Ta$_{2}$WC$_{3}$ (space group I4/mmm), (001)-oriented surface, 19.8 Å thick; LDA (remark: doubtful: it includes the strain energy of another functional's geometry); surface energy: 1.73 J m-2